| Formula | Functional | Remark | Result |
|---|---|---|---|
| SiF3 adsorbed on Si-terminated MnP-type RhSi(011) (axes b < a < c) | rev-vdW-DF2 | - | shortest adsorbate-to-substrate Si–Rh bond distance 2.33 angstrom; length of the longest F-Si bond within the adsorbed species 1.62 angstrom |
| SiH2 on Rh(211) | rev-vdW-DF2 | some starts fell apart, so it may be short-lived | shortest adsorbate-to-substrate Si–Rh bond distance 2.28 angstrom; shortest adsorbate-to-substrate H–Rh bond distance 1.70 angstrom; d(Si–H) in the adsorbate 1.76 angstrom |